1. Ru3W (space group Pm-3m), using the NbRu3 cell parameters: PBE electronic DOS in a window of about ±0.2 eV centered on the Fermi energy 0.948 states/eV per atom, mean magnitude of the group velocity on the Fermi surface 4.670 10⁵ m/s, G_Hill 157.0 GPa, VRH Young's modulus 397.1 GPa, C11 417.3 GPa, C12 212.9 GPa